| crystal | symmetry | theory | result |
|---|---|---|---|
| Mg5Ga | Amm2 | DFT (r2SCAN) | interband ε2 (3 eV) 3.9; interband ε2 (5 eV) 0.76 |
| orthorhombic Ca3ZnGa | Cmcm, no. 63 | DFT (r2SCAN) | interband ε2 (0.5 eV) 68; interband ε2 (0.75 eV) 44; interband ε2 (1 eV) 29; interband ε2 (1.25 eV) 21; interband ε2 (1.5 eV) 15; interband ε2 (2 eV) 8.0 |